First-principles data

| formula | symmetry | system | theory | remark | result |
|---|---|---|---|---|---|
| Al3Ta2Hf2 | No. 191 | (10-10)-oriented surface, top layer half a layer of Hf, then 2 Al | r2SCAN meta-GGA | - | E_vac − E_F 4.06 eV |
| Cu2SiO3 | No. 44 | (0 5 1)-oriented surface, top layer half a layer of O, then Cu, from the bulk band edges | HSE06 hybrid DFT | - | electron affinity (EA) 4.43 eV |
| Sc2Se3 | No. 12 | Zn_Sc center, 4g site at (0, 0.33, 0) | r²SCAN with HSE06 band edges | - | charge-state transition level (0/-) referenced to the VBM 0.01 eV; charge-state transition level (0/-) under the CBM 1.39 eV |
| TaTlS3 | No. 62 | Gd_Tl center | r²SCAN with HSE06 band edges | further charges may be stable; 4f levels left out | charge-state transition level (2+/+) under the CBM 0.02 eV; charge-state transition level (+/0) under the CBM 0.00 eV |